PBEsol predicts that C substituting for Si at the Σ9 (221)[1-10] symmetric tilt grain boundary in fluorite CoSi2 (one solute atom per 1.27 nm²) (remark: not checked against measurements) has a solute segregation energy to the energetically preferred site from a substitutional site in bulk CoSi2 (negative if bound) of -1.20 eV.
r²SCAN gives P substituting for Co at the coincidence interface of Si-terminated CoSi2(111) with Si-terminated 3C-SiC(111) (one solute atom per 1.10 nm², matched at 9:13 surface cells, rotated by 13.9°, SiC strained by 1.5% and 1.5%) (remark: not checked against measurements; an idealized interface, with no sites tried inside the SiC) a solute segregation energy to the energetically preferred site from a substitutional site in bulk CoSi2 (negative if bound) of -0.25 eV.
r²SCAN gives phosphorus substituted for silicon at the coincidence interface between silicon-terminated CoSi2(111) and nitrogen-terminated WC-structured TaN(0001) (one solute atom per 0.86 nm², matched at 7:12 surface cells, rotated by 10.9°, TaN strained by -2.2% and -2.2%) (remark: not checked against measurements; an idealized interface, with no sites tried inside the TaN; a lower structure may exist; the clean interface may be only metastable) a solute segregation energy to the energetically preferred site from a substitutional site in bulk CoSi2 (negative if bound) of -0.24 eV.